Simulation summary

| Compound | Space group | System | Functional | Result |
|---|---|---|---|---|
| GaIn3Se2Te2 | F222, orthorhombic | -1.5% biaxial strain in the (010) plane | DFT-PBE | longest In bond length in the first coordination shell 3.502 Å; εzz (z normal to the (010) plane) 0.992 % |
| AsGaIn2Sb2 | Imm2, orthorhombic | +1.2% biaxial strain in the (010) plane | DFT (r2SCAN) | longest In bond length in the first coordination shell 2.843 Å; εzz (z normal to the (010) plane) -0.692 % |
| Cu2InO4Sc | P2/m, monoclinic | +0.5% biaxial strain in the (001) plane | DFT-PBE | longest In bond length in the first coordination shell 2.236 Å; εzz (z normal to the (001) plane) -0.303 % |
| Ga3InO6 | Cm, monoclinic | -3% uniaxial strain along [001] | DFT-PBE | longest In bond length in the first coordination shell 2.067 Å; mean transverse normal strain 1.256 % |
| Al5InN4As2 | Cm | -2.4% uniaxial strain along [001] | DFT-PBEsol | longest In bond length in the first coordination shell 2.175 Å; mean transverse normal strain 0.949 % |
| In2NP | Pmc21 | +2% uniaxial strain along [100] | DFT-PBEsol | longest In bond length in the first coordination shell 2.235 Å; mean transverse normal strain -0.592 % |
| CrInO3 | Pna21, orthorhombic | - | DFT-PBE | longest In bond length in the first coordination shell 2.458 Å |
| AlCu3In2O6 | C2/m, monoclinic | +4.5% uniaxial strain along [001] | DFT-PBE | longest In bond length in the first coordination shell 2.234 Å; mean transverse normal strain -1.868 % |
| Ag5In3O4 | C2/m, monoclinic | at 2 GPa | DFT-PBE | longest In bond length in the first coordination shell 2.356 Å; volumetric strain -4.099 % |
| AgInSe4Zn2 | Pm, monoclinic | -2.4% biaxial strain in the (001) plane | DFT (LDA) | longest In bond length in the first coordination shell 2.604 Å; εzz (z normal to the (001) plane) 2.777 % |
| Au4In7Bi | Amm2 | +0.8% biaxial strain in the (100) plane | DFT-PBE | longest In bond length in the first coordination shell 3.415 Å; εzz (z normal to the (100) plane) -0.712 % |
| Li2Ag3In3 | Cm | +1.5% biaxial strain in the (001) plane | DFT-PBE | longest In bond length in the first coordination shell 3.291 Å; εzz (z normal to the (001) plane) -1.202 % |